Calculated properties

Q: What does DD-r2SCAN give for the hydrogen-nitrogen pair (H_{i}–N_{i}) in monoclinic HfO2 (net spin 0 μB at charge 0 and 1 μB at charge -1) (remark: a lower electronic state was found; one charge is never the lowest (negative U); the host also self-traps holes; such barriers missed their lab check, and real ones can be far lower)?
A: The classical capture barrier from the configuration-coordinate curves (hole capture at charge -1) is 0.35 eV.